Computed values

Q: What does rev-vdW-DF2 give for the band of the antisymmetric N-C stretch of CH3 bonded to N (mixed with the rock of CH3 bonded to N; the lower in wavenumber of 2 such; one mode per cell) at the reacting site after the step O-Mo(NMe2)3* → O-MoH(NMe2)2* + MeN=CH2 (earlier: Mo(NMe2)4 binds at O-H and loses NMe2 as HNMe2) on low-cristobalite SiO2(101) (single-silanol coverage: 4.9 nm⁻²) (1.6 nm² cell) (remark: the product may have lower forms)?
A: The mean bond distance of the stretching bonds is 1.467 angstrom.